Computed values

When a surface Hf atom (bonded to 4 O, and to N of the adsorbate; 0.8 Å below the adsorbate-free surface's top heavy atom) beside intact adsorbed pyridine on clean monoclinic HfO₂(001) slab (coverage 0.95 per nm²) is calculated with r2SCAN ΔSCF on r2SCAN+rVV10 geometries (remark: its lab check passed, but had no case like this; the surface is metastable, as it has a lower form; its calibration, in a metal, may not carry over; a bond of the surface opens; less sure for a transition metal in a compound), the core-level Hf 4f7/2 binding energy (from the vacuum level of the adsorbate-free surface, calibrated to one measured line) is 22.19 eV.